Simulation summary

Crystal & Case & Method & Remark & Result \\
\hline
O in place of one Ir atom 4.6 Å below the stepped Ir(211) surface & O relaxes off the site & rev-vdW-DF2 & - & O height above the topmost atoms of the clean surface -3.62 Å; off-site relaxation distance of oxygen 1.02 Å; minimum O–Ir interatomic distance 2.02 Å; q$_{Bader}$(O) -0.75 e; maximum displacement of the host atoms 0.09 Å \\
substitutional O at the Al site 4.2 Å below the Al/Ni-terminated NiAl(110) surface & O moves off-site on relaxation & rev-vdW-DF2 & - & O height above the topmost atoms of the clean surface -3.25 Å; off-site relaxation distance of oxygen 1.30 Å; minimum O–Al interatomic distance 1.79 Å; minimum O–Ni interatomic distance 2.05 Å; q$_{Bader}$(O) -1.26 e; maximum displacement of the host atoms 0.22 Å \\
O-doped Ta(110) (one substitutional O in the topmost layer) & O moves off-site on relaxation & rev-vdW-DF2 & metastable, as the impurity lies lower away from the site & O height above the topmost atoms of the clean surface 0.13 Å; off-site relaxation distance of oxygen 1.71 Å; minimum O–Ta interatomic distance 2.06 Å; q$_{Bader}$(O) -1.27 e; maximum displacement of the host atoms 0.48 Å \\
substitutional O on the Ta site 0.6 Å below the N-terminated ε-TaN(10-11) surface & O moves off-site on relaxation & rev-vdW-DF2 & metastable, as the impurity lies over 1 eV lower away from the site & O height above the topmost atoms of the clean surface -1.20 Å; off-site relaxation distance of oxygen 1.69 Å; minimum O–Ta interatomic distance 1.94 Å; q$_{Bader}$(O) -1.11 e; maximum displacement of the host atoms 0.62 Å \\
atomic O on the Al/Co-terminated CoAl(110) surface & 1.5 O atoms/nm², most stable site & rev-vdW-DF2 & - & O height above the topmost atoms of the clean surface 1.02 Å; minimum O–Al interatomic distance 1.82 Å; minimum O–Co interatomic distance 1.95 Å; q$_{Bader}$(O) -1.44 e \\
O in place of one Rh atom 4.3 Å below the Al/Rh-terminated RhAl(110) surface & O relaxes off the site & rev-vdW-DF2 & run without spin, though it may be magnetic & O height above the topmost atoms of the clean surface -5.11 Å; off-site relaxation distance of oxygen 1.09 Å; minimum O–Al interatomic distance 2.02 Å; minimum O–Rh interatomic distance 2.12 Å; q$_{Bader}$(O) -1.61 e; maximum displacement of the host atoms 0.23 Å \\
O in-diffusion saddle point for the mixed Co–Si termination of CoSi(100) & O areal density 1.3 × 10¹⁴ cm⁻², lowest-energy subsurface site no deeper than 2.15 Å ↔ lowest-energy site at 2.15–4.3 Å depth & rev-vdW-DF2 & - & O height above the topmost atoms of the clean surface -2.28 Å; minimum O–Si interatomic distance 1.69 Å; minimum O–Co interatomic distance 1.83 Å; q$_{Bader}$(O) -1.47 e \\
single O-for-Al substitution in the terminating Al plane of Al$_3$Ti(110) & O moves off-site on relaxation & rev-vdW-DF2 & - & O height above the topmost atoms of the clean surface 0.47 Å; off-site relaxation distance of oxygen 1.96 Å; minimum O–Al interatomic distance 1.76 Å; minimum O–Ti interatomic distance 1.81 Å; q$_{Bader}$(O) -1.32 e; maximum displacement of the host atoms 0.30 Å \\
surface-bound atomic oxygen on rhodium (111) & adsorbate density 10.6 O nm⁻² (6/cell), lowest-energy position of the weakest-bound atom, remaining adsorbates on the surface & rev-vdW-DF2 & - & O height above the topmost atoms of the clean surface 1.36 Å; minimum O–Rh interatomic distance 1.99 Å; d(O–O) to the nearest other atom of the adlayer 2.88 Å; q$_{Bader}$(O) -0.66 e \\
oxygen replacing one molybdenum atom 4.6 Å below the tetragonal MoSi$_2$(110) surface terminated by molybdenum and silicon & O moves off-site on relaxation & rev-vdW-DF2 & - & O height above the topmost atoms of the clean surface -4.82 Å; off-site relaxation distance of oxygen 1.28 Å; minimum O–Si interatomic distance 1.72 Å; q$_{Bader}$(O) -1.66 e; maximum displacement of the host atoms 0.28 Å \\
surface-bound atomic oxygen on platinum (111) & most favorable site, 2.1 O atoms nm⁻² & rev-vdW-DF2 & - & O height above the topmost atoms of the clean surface 1.19 Å; minimum O–Pt interatomic distance 2.05 Å; q$_{Bader}$(O) -0.66 e \\
transition state for O penetration into the Al-terminated Al$_3$Ta(110) surface & the most weakly bound atom of an adsorbed layer of 10.0 O atoms/nm² (7 per cell), with the others left on the surface, between its most stable site up to 2.15 Å deep and that 2.15 to 5 Å deep & rev-vdW-DF2 & - & O height above the topmost atoms of the clean surface -2.86 Å; minimum O–Al interatomic distance 1.79 Å; minimum O–Ta interatomic distance 2.07 Å; d(O–O) to the nearest other atom of the adlayer 4.00 Å; q$_{Bader}$(O) -1.69 e \\
substitutional O at a site 4.1 Å below the Cu(111) surface & O moves off-site on relaxation & rev-vdW-DF2 & - & O height above the topmost atoms of the clean surface -4.75 Å; off-site relaxation distance of oxygen 0.92 Å; minimum O–Cu interatomic distance 2.01 Å; q$_{Bader}$(O) -0.97 e; maximum displacement of the host atoms 0.06 Å \\
O in place of one Sc atom 2.6 Å below the Al/Sc-terminated Al3Sc(111) surface & O relaxes off the site & rev-vdW-DF2 & metastable, as the impurity lies lower away from the site & O height above the topmost atoms of the clean surface -1.70 Å; off-site relaxation distance of oxygen 2.02 Å; minimum O–Al interatomic distance 1.85 Å; minimum O–Sc interatomic distance 2.16 Å; q$_{Bader}$(O) -1.75 e; maximum displacement of the host atoms 0.40 Å \\
Al(111) with O at the transition state for inward diffusion & 2.0 oxygen atoms nm⁻², on the path linking the energetically preferred surface and subsurface (to 2.15 Å depth) positions & rev-vdW-DF2 & - & O height above the topmost atoms of the clean surface -1.03 Å; minimum O–Al interatomic distance 1.84 Å; q$_{Bader}$(O) -1.87 e \\
interstitial O atom beneath the C54-TiSi$_2$(111) surface with Si termination & axes a < b < c, the most weakly bound atom of an adsorbed layer of 4.4 O atoms/nm² (3 per cell), with the others left on the surface, most stable site 2.15 to 4.3 Å deep & rev-vdW-DF2 & the clean surface is partly reconstructed & O height above the topmost atoms of the clean surface -3.36 Å; minimum O–Si interatomic distance 1.78 Å; minimum O–Ti interatomic distance 2.02 Å; d(O–O) to the nearest other atom of the adlayer 5.00 Å; q$_{Bader}$(O) -1.60 e \\